[DFT-r2SCAN] Ir6BeGa4Si (P4mm): D_calc = 15.32 g/cc, cohesive energy of the solid = 5.68 eV per atom, D(EF) = 0.249 per eV per atom
[r2SCAN+rVV10] NaTaSe2 (R3m, No. 160): G = 49 GPa, tensile modulus = 121 GPa
[r2SCAN+rVV10] Cs2Ru8Ir4Al7Ge3Si2 (I4/mmm): ECS flatness = 15.46
[DFT-r2SCAN] Hf3IrPtCuInSnSb(11-20) surface (P3m1, No. 156): surface formation energy = 1.89 J/m2
[DFT-HSE06] Sr2(CN2)F2 (Cmce, No. 64): computed minimum vertical gap between the valence and conduction bands = 5.20 eV
[r2SCAN+U] CaFeMoSb2(PO4)6 (R3, No. 146): magnetic moment per atom = 0.06 μB/atom
[DFT-r2SCAN] YbSiO3 (C2/c, No. 15): computed Eg = 0.00 eV
[DFT-r2SCAN] NaBaZrSbO6 (P42/mmc, No. 131): magnetic moment per atom = 0.00 μB/atom
[DFT-r2SCAN] Ca4TiN4 (Cmcm, No. 63): magnetic moment per atom = 0.00 μB/atom
[DFT-r2SCAN] CsCuWTe4 (I-4), (130) surface: surface formation energy = 0.15 J/m2
[DFT-r2SCAN] SrLa12Sn2TcO24 (R-3, No. 148): G = 38 GPa, tensile modulus = 102 GPa
[DFT-HSE06] Y2ThSiON4 (I4/mcm): computed minimum vertical gap between the valence and conduction bands = 3.04 eV, computed band gap including spin-orbit coupling = 3.05 eV
[HSEsol] lanthanum oxytelluride (I4/mmm, No. 139): formation energy = -3.24 eV per atom
[DFT-HSE06] KGdO2 (R-3m, No. 166): volume per atom = 16.7 Å^3/atom
[DFT-r2SCAN] LiGaO2 (I41/amd): magnetic moment per atom = 0.00 μB/atom
[DFT-r2SCAN] Y3Ga5O12 (Ia-3d): G = 90 GPa, tensile modulus = 230 GPa [expt.: shear modulus = 92 GPa (garnet, single crystal, average from measured elastic constants, Brillouin scattering), Young's modulus = 235 GPa (garnet, single crystal, average from measured elastic constants, Brillouin scattering)]
[DFT-r2SCAN] V3B4 (Immm, No. 71): computed Eg = 0.00 eV
[DFT-r2SCAN] Ca6Lu4CoNi15GaSi3 (P-1, No. 2): bulk modulus B0 = 109 GPa
[DFT-r2SCAN] TaNb4S4 (I4/m, No. 87): volume per atom = 17.3 Å^3/atom
[DFT-r2SCAN] Ca4IrSn12 (Im-3m, No. 229): volume per atom = 26.1 Å^3/atom
[r2SCAN+rVV10] Na5TaWSe8 (P-4, No. 81): D_calc = 4.53 g/cc, E_hull (compound itself excluded from the hull) = 49 meV per atom, cohesive energy of the solid = 3.89 eV per atom
[DFT-r2SCAN] Y2MnIr2 (Immm, No. 71): magnetic moment per atom = 0.00 μB/atom
[PET-MAD corrected by r2SCAN+rVV10, by classical dynamics] beta-Ag2Te (P21/c), element: Ag, temperature: 600, vacancies: 0: base-10 logarithm of the tracer self-diffusion coefficient of silver at 600 K with no defects introduced (value or upper bound) = -4.72 log₁₀ of cm²/s, activation energy for Ag diffusion in the perfect crystal from MD with a DFT-corrected potential = 0.12 eV
[DFT-r2SCAN] Co15Ni2Pb (P4/nmm, No. 129): formation energy = 0.03 eV per atom